DFT results

## Cu3SnSeS3 (Cm)
r2SCAN results
spectral extent of optical hyperbolicity: 0.00 eV
absorptive part ε_2 of the interband dielectric function averaged from 800 to 2500 nm: 4.8

## CsCu2IBrCl (P21/m)
r2SCAN+rVV10 results
Cl quadrupolar coupling magnitude: 16.6 MHz
highest zero-field quadrupole resonance frequency of the Cl nuclei: 9.27 MHz

## La3RhIn2Al3 (P-62m)
r2SCAN results
electric field gradient V_zz at La: -6.02 ×10²¹ V/m²
lanthanum electric field gradient (EFG) asymmetry parameter: 0.79
La quadrupolar coupling magnitude: 30.0 MHz
highest zero-field quadrupole resonance frequency of the La nuclei: 6.00 MHz
electric field gradient V_zz at Rh: -4.47 ×10²¹ V/m²
rhodium electric field gradient (EFG) asymmetry parameter: 0.00

## Ta3Nb4Mo (P4/mmm)
r2SCAN results
minimum niobium–molybdenum bond distance d_min: 2.80 Å
minimum tantalum–niobium bond distance d_min: 2.84 Å

## AgCoF3 (P-1)
r2SCAN+U results
bulk modulus B_0: 78 GPa

## La8Co2N (C2/m)
r2SCAN results
formation energy from the elements: -0.25 eV/atom

## C28H30N4O4 (P-1)
HSE06 results
calculated electronic band gap: 3.54 eV

## Rb2La2PuO6 (C2/m)
r2SCAN results
density of states effective mass for electrons: 3.5 m₀
effective conduction band density of states (300 K): 1.6e+20 cm⁻³
energy difference from the first conduction band to the next with the same spin: 0.08 eV
energy offset to the CBM of the other spin channel: 0.93 eV
effective hole mass: 40 m₀
density-of-states mass m_d* for holes: 17 m₀

## Cs2MnTe2 (Ibam)
HSE06 results
calculated smallest direct gap: 3.35 eV
calculated E_g (with SOC): 3.03 eV

## LaNi2Ge (P63/mmc)
r2SCAN results
Ni quadrupolar coupling magnitude: 17.8 MHz
highest zero-field quadrupole resonance frequency of the Ni nuclei: 8.91 MHz
electric field gradient V_zz at Ge: 7.24 ×10²¹ V/m²
germanium electric field gradient (EFG) asymmetry parameter: 0.00
Ge quadrupolar coupling magnitude: 34.3 MHz
highest zero-field quadrupole resonance frequency of the Ge nuclei: 5.71 MHz

## LuPt2Si2 (P4/nmm)
r2SCAN results
minimum platinum–silicon bond distance d_min: 2.35 Å
minimum lutetium–silicon bond distance d_min: 3.10 Å

## CaNi4Ga6 (P-6m2)
r2SCAN results
calculated electronic band gap: 0.00 eV

## Y2MnIr4Si3 (P-4m2)
r2SCAN results
formation energy from the elements: -1.06 eV/atom

## ScGaGe2 (I4/mmm)
r2SCAN results
formation energy from the elements: -0.32 eV/atom

## C26H20N2O4S4 (P-1)
r2SCAN+rVV10 shifted to the HSE06 gap results
index of refraction at 47° to the b-axis for a wavelength of 589 nm: 1.73
refractive index at 589 nm in a direction 24° from the a axis: 2.92
n (λ = 589 nm, E at 40° to c): 2.76

## LaZn3 (Cmcm)
r2SCAN results
electric field gradient V_zz at La: 6.99 ×10²¹ V/m²
lanthanum electric field gradient (EFG) asymmetry parameter: 0.64
La quadrupolar coupling magnitude: 34.8 MHz
highest zero-field quadrupole resonance frequency of the La nuclei: 7.14 MHz

## Na2Cr2TaSe6 (C2/m)
r2SCAN results
chromium 3d occupation number per atom: 4.7
centre of gravity of the occupied Cr 3d states with respect to the top of the valence band: -2.88 eV
tantalum 5d occupation number per atom: 3.6
selenium 4p occupation number per atom: 4.7
centre of gravity of the occupied Se 4p states with respect to the top of the valence band: -3.58 eV

## Ti4Mn3Al (P4/mmm)
r2SCAN results
R at λ = 450 nm: 54 %
R at λ = 550 nm: 55 %
R at λ = 633 nm: 54 %
R at λ = 650 nm: 54 %

## Ba2Rh4Ge5 (Cmcm)
r2SCAN results
electric field gradient V_zz at Ba: 14.9 ×10²¹ V/m²
barium electric field gradient (EFG) asymmetry parameter: 0.22
Ba quadrupolar coupling magnitude: 84.8 MHz
highest zero-field quadrupole resonance frequency of the Ba nuclei: 42.7 MHz

## Ba2LaReO6 (Fm-3m)
r2SCAN results
Fermi-level density of states g(E_F) in the presence of SOC: 0.35 per eV per atom

## NbV2Si6 (C222)
r2SCAN results
bulk modulus B_0: 185 GPa

## La3Pd2Cu3 (Cmcm)
r2SCAN results
Im ε_inter at ħω = 3 eV: 12
Im ε_inter at ħω = 5 eV: 6.2

## Sc3Sn (I4/mmm)
r2SCAN results
density of states at the Fermi level: 0.95 per eV per atom

## Cu2SnP2 (P-3m1)
HSE06 results
calculated electronic band gap: 0.00 eV

## AgIn6Ga3 (P21/c)
r2SCAN results
minimum indium–gallium bond distance d_min: 2.79 Å
minimum silver–indium bond distance d_min: 2.83 Å

## Ag14ZnGe (Amm2)
r2SCAN results
density of states at the Fermi level: 0.30 per eV per atom

## Ni2MnSe4 (C2/m)
r2SCAN results
remark: metallic, and in good metals electrons carry most of the heat
bulk/shear modulus ratio: 2.14
longitudinal acoustic velocity: 4.10 km s⁻¹
speed of sound (transverse waves): 2.20 km s⁻¹
average sound velocity: 2.46 km s⁻¹
θ_D: 278 K
minimum phonon thermal conductivity: 0.68 W/m·K

## RaSiO3 (P212121)
r2SCAN results
effective electron mass in the c direction: 0.34 m₀
electron mass parallel to the b-axis: 0.41 m₀
electron effective mass along a: 0.43 m₀

## AgZn4Al7 (P-3m1)
r2SCAN results
absorption cross section per unit volume of a small sphere in water from 400 to 700 nm: 4.5 μm²/μm³
absorption cross section per unit volume of a small sphere in water from 700 to 1350 nm: 1.1 μm²/μm³

## ScNi6Sn6 (P6/mmm)
r2SCAN results
minimum nickel–tin bond distance d_min: 2.61 Å
minimum scandium–tin bond distance d_min: 2.81 Å

## LaIr2Zn5 (Immm)
r2SCAN results
zinc 3d occupation number per atom: 10
zinc 3d band centre (filled states only, Fermi level at zero): -7.31 eV

## BaAg2Ga3 (Cmcm)
r2SCAN results
⟨q_Bader⟩(Ba): 1.23 e
⟨q_Bader⟩(Ag): -0.41 e
⟨q_Bader⟩(Ga): -0.14 e